- Cu migration along the N-terminated Al(111)/TiN(111) coincidence interface, 13:12 supercell match, relative rotation 16.1°, with the strain (-1.7% and -1.7%) applied to TiN: PBEsol (remark: the same calculation in r2SCAN missed its lab check; an idealized interface; the clean interface may be only metastable) energy of the substitutional Cu above the most stable state of Cu there 0.00 eV, energy of the pair of substitutional Cu and a vacancy on Al sites above the most stable state of Cu there 0.67 eV, energy of the Cu interstitial or interstitialcy above the most stable state of Cu there 0.75 eV
- Cu migration along the N-terminated Rh(111)/TiN(111) coincidence interface, 16:13 supercell match, relative rotation 13.9°, with the strain (-0.4% and -0.4%) applied to TiN: PBEsol (remark: the same calculation in r2SCAN missed its lab check; an idealized interface) energy of the substitutional Cu above the most stable state of Cu there 0.00 eV, energy of the pair of substitutional Cu and a vacancy on Rh sites above the most stable state of Cu there 0.74 eV